Calculations on a neutral Mg vacancy in Mg4Bi3 (I-43d) (28-atom cell) with optB86b-vdW yield a mean density of states in a window of roughly ±0.4 eV centred on EF of 0.572 states/eV per atom.
With DFT-PBEsol, we obtain for Fe substituting for Mo (next to 2 Mo and 6 V) in V3Mo4 (R-3) (1 in 16) a mean density of states in a window of roughly ±0.4 eV centred on EF of 0.679 states/eV per atom.
Calculations on a substitutional iron impurity at the cobalt site (Fe_{Co}) (13-fold site) in Co3Ti2Sc (P4/mmm) (1-in-12 replacement) with DFT-PBEsol yield a mean density of states in a window of roughly ±0.4 eV centred on EF of 0.907 states/eV per atom, a spin polarisation of the electronic states near the Fermi level of 9.06 %, a cell spin magnetic moment of 4.909 μ_B and a largest atomic spin magnetic moment of 0.607 μ_B.
With r2SCAN+rVV10, we obtain for Al3CuNiPdY3 (P3) a mean density of states in a window of roughly ±0.4 eV centred on EF of 0.648 states/eV per atom.
Calculations on In2Ti6N (P4/mmm) with DFT-PBEsol yield a mean density of states in a window of roughly ±0.4 eV centred on EF of 1.147 states/eV per atom, a GH of 58.02 GPa, a modulus of elasticity (Hill average) of 152.7 GPa, a C11 of 205.2 GPa, a C12 of 121.6 GPa and a C13 of 109.7 GPa.
Calculations on neutral antisite tungsten on the tantalum sublattice (W_{Ta}) (14-fold site) in WTa8 (I4/mmm) (supercell size: 27 atoms) with DFT-r2SCAN yield a mean density of states in a window of roughly ±0.4 eV centred on EF of 1.126 states/eV per atom.
With WC, we obtain for Pd substituting for Cu (8-fold site) in Sr5Cu3 (Fmmm) (1 in 12) a mean density of states in a window of roughly ±0.4 eV centred on EF of 0.657 states/eV per atom.
Calculations on a substitutional sodium impurity at the silicon site (Na_{Si}) in Mn5Si3-type Y5Si3 (1-in-12 replacement) with r2SCAN-L yield a mean density of states in a window of roughly ±0.4 eV centred on EF of 0.706 states/eV per atom.
With DFT-r2SCAN, we obtain for Y2Zn5Si (P21/m) a mean density of states in a window of roughly ±0.4 eV centred on EF of 0.329 states/eV per atom.
With DFT (LDA), we obtain for the neutral carbon interstitial (C_{i}) in SnGaIr2Sr (P4/nmm) (supercell size: 30 atoms) a mean density of states in a window of roughly ±0.4 eV centred on EF of 0.466 states/eV per atom.
With DFT (LDA), we obtain for Zn8IrMg3 (P3m1) a mean density of states in a window of roughly ±0.4 eV centred on EF of 0.270 states/eV per atom.
Calculations on a substitutional silicon impurity at the aluminum site (Si_{Al}) in Al2GaCu9 (P4/mmm) (1-in-8 replacement) with optPBE-vdW yield a mean density of states in a window of roughly ±0.4 eV centred on EF of 0.284 states/eV per atom.
With DFT-PBEsol, we obtain for a neutral nickel-site vacancy (V_{Ni}) (next to 4 Co, 2 Fe, 4 Ni and 2 Pd) in Ni4PdCo2Fe (P-4m2) (supercell size: 32 atoms) a mean density of states in a window of roughly ±0.4 eV centred on EF of 1.162 states/eV per atom, a spin polarisation of the electronic states near the Fermi level of -57.63 %, a cell spin magnetic moment of 35.07 μ_B and a largest atomic spin magnetic moment of 2.732 μ_B.
Calculations on Sc4Sb2AsTe (P2/m) with SOGGA yield a mean density of states in a window of roughly ±0.4 eV centred on EF of 0.355 states/eV per atom.
Calculations on a substitutional silicon impurity at the gallium site (Si_{Ga}) (6-fold site) in Ga9Cu2Ca3 (Immm) (Si doping level: 11.1%) with rev-vdW-DF2 yield a mean density of states in a window of roughly ±0.4 eV centred on EF of 0.319 states/eV per atom.
Calculations on a substitutional niobium impurity at the molybdenum site (Nb_{Mo}) in D019 Co3Mo (1-in-6 replacement) with DFT-PBEsol yield a mean density of states in a window of roughly ±0.4 eV centred on EF of 0.902 states/eV per atom, a spin polarisation of the electronic states near the Fermi level of -2.35 %, a cell spin magnetic moment of 4.196 μ_B and a largest atomic spin magnetic moment of 0.314 μ_B.
With DFT-r2SCAN, we obtain for a substitutional calcium impurity at the potassium site (Ca_{K}) in AuK2Br4 (P4/mmm) (1-in-8 replacement) a mean density of states in a window of roughly ±0.4 eV centred on EF of 0.279 states/eV per atom.
Calculations on W3MoGe4Si4 (P4mm) with DFT-HSE06 yield a mean density of states in a window of roughly ±0.4 eV centred on EF of 0.104 states/eV per atom.
Calculations on Hg substituting for Au in Mg2AuGa2 (C2/m) (1 in 6) with TM yield a mean density of states in a window of roughly ±0.4 eV centred on EF of 0.311 states/eV per atom.
With vdW-DF-cx, we obtain for a substitutional cadmium impurity at the zinc site (Cd_{Zn}) (site 1 of 2) in Zn6Cr (I4/mmm) (1-in-24 replacement) a mean density of states in a window of roughly ±0.4 eV centred on EF of 0.438 states/eV per atom, a spin polarisation of the electronic states near the Fermi level of -9.21 %, a cell spin magnetic moment of 0.672 μ_B and a largest atomic spin magnetic moment of 1.752 μ_B.
With rev-vdW-DF2, we obtain for Ga substituting for Si in IrNiSi (F-43m) (1 in 8) a mean density of states in a window of roughly ±0.4 eV centred on EF of 0.471 states/eV per atom.
With GAM, we obtain for N substituting for S in famatinite Cu3SbS4 (I-42m) (6.25% N) a mean density of states in a window of roughly ±0.4 eV centred on EF of 0.358 states/eV per atom.
Calculations on a neutral nitrogen-site vacancy (V_{N}) (5-fold site) in Zr5N5O2 (C2/m) (supercell size: 36 atoms) with DFT-PBEsol (remark: doubtful: the average over energy may be far from the value at the Fermi level itself, and can even change the other way) yield a mean density of states in a window of roughly ±0.4 eV centred on EF of 0.149 states/eV per atom.
Calculations on a substitutional aluminum impurity at the nickel site (Al_{Ni}) in Ni2KSb2P2 (Immm) (Al doping level: 25%) with DFT-PBEsol yield a mean density of states in a window of roughly ±0.4 eV centred on EF of 0.363 states/eV per atom.